{"compound": "Cu8Se", "space_group": "I4/mmm, tetragonal", "method": "PBEsol", "elastic constant C33 [GPa]": 184.4, "elastic constant C44 [GPa]": 62.44, "Poisson's ratio (Hill average)": 0.365, "longitudinal speed of sound in a polycrystal [km/s]": 4.775, "transverse speed of sound in a polycrystal [km/s]": 2.202, "elastic Debye temperature [K]": 322.0}
{"compound": "Sc4ZrZn", "space_group": "P4/mmm, tetragonal", "method": "PBEsol", "elastic constant C33 [GPa]": 95.60, "elastic constant C44 [GPa]": 53.84, "Poisson's ratio (Hill average)": 0.264, "longitudinal speed of sound in a polycrystal [km/s]": 5.203, "transverse speed of sound in a polycrystal [km/s]": 2.946, "elastic Debye temperature [K]": 350.2}